Computed values

an optimally tuned hybrid (PBE-based) predicts that rhombohedral GaF3 (space group R-3c) has a tuned percentage of short-range HF exchange of 41.7 % and a Wannier function spread (tuning orbital) of 0.60 Å².
an optimally tuned hybrid (PBE-based) predicts that trigonal CaAs2O6 (space group P-31m) has a tuned percentage of short-range HF exchange of 27.0 % and a Wannier function spread (tuning orbital) of 0.86 Å².